Computed values

r2SCAN gives orthorhombic TiVSb in Pmmn, orthorhombic a nearest-neighbour bond length d(V–Sb) of 2.75 Å and a nearest-neighbour bond length d(Ti–Sb) of 2.78 Å.
r2SCAN gives hexagonal LuNiPb in P-62m, hexagonal an unscreened plasma energy of the conduction electrons of 3.25 eV, a lowest of the three principal unscreened plasma energies of 1.70 eV, a position of the lowest plasmon resonance of 13.99 eV, a percentage of solar radiation absorbed by an opaque slab of 43 %, a T_vis of a 10 nm film of 25 % and a hyperbolic window width of 0.09 eV.
r2SCAN+U predicts that K2VF5 in Immm has a zz component of the K electric-field-gradient tensor in its principal axis system of 2.13 ×10²¹ V/m², an electric field gradient asymmetry η at the potassium nucleus of 0.30, an unsigned quadrupole coupling constant (QCC) of K of 3.10 MHz, a maximum potassium nuclear quadrupole resonance (NQR) frequency of 1.57 MHz, a zz component of the V electric-field-gradient tensor in its principal axis system of -7.56 ×10²¹ V/m² and an electric field gradient asymmetry η at the vanadium nucleus of 0.11.
r2SCAN+rVV10 gives monoclinic Rb2Cr2TiTe6 in C2/m, monoclinic an atomic volume of 32 Å3/atom.